SCAN predicts that Ti3W3Al2C4 [P3m1, No. 156] has an electronic density of states near the Fermi level (within about 0.4 eV) of 0.445 states/eV per atom. DFT-r2SCAN gives NbC [P63mc, No. 186] an electronic density of states near the Fermi level (within about 0.4 eV) of 0.476 states/eV per atom. PBE+D3(BJ) predicts that KAsO3 [Fd-3m, No. 227] (at 4 GPa) has an electronic density of states near the Fermi level (within about 0.4 eV) of 0.042 states/eV per atom. r2SCAN+SOC gives PdNi7Ge4Si4 [Pm, No. 6] (+1.6% uniaxial strain parallel to [001]) an electronic density of states near the Fermi level (within about 0.4 eV) of 0.301 states/eV per atom. DFT-PBE predicts that CoNi5Al6 [P2/m, No. 10] (biaxial ε_∥ = -2.4%, (001) plane) has an electronic density of states near the Fermi level (within about 0.4 eV) of 0.487 states/eV per atom, a spin polarization around the Fermi energy of 0.28 %, a highest spin magnetic moment among all atomic sites of 0.136 μ_B, a strain-induced change in total energy of 9.019 meV/atom and a mean in-plane normal stress in the tension-positive convention of -5.189 GPa. GFN1-xTB (tight binding) predicts that TaPt3S6Se2 [P2/m] (remark: doubtful: the average over energy may be far from the value at the Fermi level itself, and can even change the other way) has an electronic density of states near the Fermi level (within about 0.4 eV) of 0.355 states/eV per atom. DFT-PBEsol predicts that Cu3SSe2 [Cmcm, No. 63] has an electronic density of states near the Fermi level (within about 0.4 eV) of 0.355 states/eV per atom. DFT-PBEsol gives Si3C [P3m1] (+1.6% biaxial strain in the (0001) plane) an electronic density of states near the Fermi level (within about 0.4 eV) of 0.195 states/eV per atom, a strain-induced change in total energy of 3.494 meV/atom and a mean in-plane normal stress in the tension-positive convention of 3.080 GPa. DFT-r2SCAN predicts that Ni8GeSi7 [Pm, No. 6] (+1.5% uniaxial strain parallel to [100]) has an electronic density of states near the Fermi level (within about 0.4 eV) of 0.264 states/eV per atom and a σ (uniaxial, tension positive) of 2.722 GPa. SCAN gives Fe [I4/mmm, No. 139] (biaxial ε_∥ = -1%, (001) plane) an electronic density of states near the Fermi level (within about 0.4 eV) of 0.985 states/eV per atom and a highest spin magnetic moment among all atomic sites of 2.155 μ_B. As measured, unstrained Fe (γ, Fm-3m) has an ordered moment of 0.7 μB (for Fe, neutron diffraction). DFT-PBEsol predicts that InBiS [P3m1, No. 156] has an electronic density of states near the Fermi level (within about 0.4 eV) of 0.426 states/eV per atom. DFT-r2SCAN gives Ag9In2Sn [P2/m, No. 10] an electronic density of states near the Fermi level (within about 0.4 eV) of 0.289 states/eV per atom. DFT-r2SCAN gives Ti3Nb3C4Si2 [P3m1] an electronic density of states near the Fermi level (within about 0.4 eV) of 0.380 states/eV per atom. DFT-PBE predicts that Zr3Nb2O10 [C2/m, No. 12] (-2.4% uniaxial strain parallel to [100]) (remark: doubtful: the average over energy may be far from the value at the Fermi level itself, and can even change the other way) has an electronic density of states near the Fermi level (within about 0.4 eV) of 0.476 states/eV per atom. DFT-PBEsol gives W3Nb3Al2C4 [P3m1, No. 156] an electronic density of states near the Fermi level (within about 0.4 eV) of 0.473 states/eV per atom. DFT-r2SCAN predicts that Mo8N5 [P-4m2, No. 115] (lattice fixed to that of Ti8N5) has an electronic density of states near the Fermi level (within about 0.4 eV) of 0.558 states/eV per atom.